DFT results

We ran HISS on Hf4RhPd (Cmmm) and found that its DOS near E_F (about ±0.2 eV) is 0.467 states/eV per atom.
We ran HSE on a (100)-oriented surface of InAl2NP2 (I-4m2) (9.4 Å film) and found that its valence band maximum below the vacuum level is 5.21 eV.
When Mg2ZnNiO4 (Cmmm) is calculated with PBEsol+DMFT (remark: not the ground state), the largest screened d-shell local moment in the paramagnetic phase is 1.881 μ_B and the largest unscreened (instantaneous) d-shell local moment is 1.911 μ_B.
When a (110)-oriented surface of Mg5Cu4Zn (P4/mmm) (8.8 Å film) is calculated with r²SCAN, the nearest-neighbor distance averaged over all atoms is 2.646 Å, the slab thickness d between the centres of the outermost atoms is 7.545 Å and the shortest interatomic distance is 2.586 Å.